Calculated properties

Within PET-OMAD-S (machine-learned potential), BaSrHfTiO6 in Pmmm (-2% biaxial strain in the (100) plane) is found to have an energy difference ΔE with respect to the unstrained lattice of 12.85 meV per atom and a mean in-plane stress σ_∥ (positive = tensile) of -8.232 GPa.
Within DFT-PBE, LiBiO2 in R-3m is found to have a conduction-band effective mass of 0.38 m₀.
Within PET-OMat-S (machine-learned potential), Al5P3Sb2 in R3m is found to have a lowest Γ-point phonon frequency excluding acoustic modes (imaginary reported as negative) of 40.38 cm⁻¹.
A 2D form of In2SeS was studied in DFT-PBEsol, where its E_form equals -0.50 eV atom⁻¹.
Sn3S2Se in #164 was studied in DFT-PBE, where its lattice parameter a equals 4.186 Å, its c-axis length equals 10.25 Å, its density equals 5.330 g/cm³, its mean nearest-neighbour distance equals 2.947 Å, its shortest S–X distance (X in the first shell) equals 2.933 Å and its maximum first-shell S–neighbour separation r_max equals 2.933 Å.
Within RPBE, a 2D form of Al2SeS (+1.5% in-plane biaxial strain) is found to have a conduction band minimum below the vacuum level of 3.85 eV.
Within DFT-PBEsol, MgBi2TiO6 in #148 (biaxially strained by +1% in the (0001) plane) is found to have a lattice parameter a of 5.690 Å, a c-axis length of 13.26 Å, a density of 7.857 g/cm³, a mean nearest-neighbour distance of 2.065 Å, a shortest Bi–X distance (X in the first shell) of 2.389 Å and a maximum first-shell Bi–neighbour separation r_max of 2.416 Å.
Within PBE+D3(BJ), Cd2SbBr in #156 (at 8 gigapascals) is found to have an average DOS within approximately ±0.4 eV of the Fermi level of 0.216 states/eV per atom.
SrCaTi2O6 in #107 was studied in revPBE (remark: doubtful: it includes the strain energy of another functional's geometry), where its E_form equals -3.08 eV atom⁻¹.
Within PET-OMAD-S (machine-learned potential), NaSbSTe in Pmm2 is found to have an E_form of -0.44 eV atom⁻¹.
Cs2PdI6 in #225 (+1% uniaxial deformation along [110]) was studied in DFT-PBEsol (remark: without LO-TO splitting), where its highest phonon wavenumber at q = 0 (without LO–TO splitting) equals 201 cm⁻¹.
GeSn2 in #119 was studied in PET-OMat-S (machine-learned potential), where its E_form equals 0.04 eV atom⁻¹.
Within DFT-PBE, PtTiN2 in #166 (at 15 gigapascals) is found to have a mean atomic volume of 10.1 Å3/atom.
Within DFT-PBE, SrPbZr2O6 in #25 is found to have a maximum first-shell O–neighbour separation r_max of 2.137 Å.
Within PBE0@PBE, Ba3WO6 in R-3 (+0.8% biaxial strain in the (0001) plane) is found to have a calculated smallest direct gap of 5.420 eV.
Ti2CN in #123 (-1.6% uniaxial deformation along [100]) was studied in GFN1-xTB (tight binding), where its mean atomic volume equals 9.5 Å3/atom.